Computed values

[HSE06 on r2SCAN+rVV10 geometries] Al-doped anatase TiO₂ with 4 Al substituting for Ti and 2 oxygen vacancies per 16 formula units, relaxed to zero stress, lowest-energy configuration sampled (remark: the same calculation in r2SCAN+rVV10 missed its lab check; a lower form of the anatase cell exists; these methods wrongly put other TiO2 phases below rutile): ΔE vs. rutile = -48.4 meV per formula unit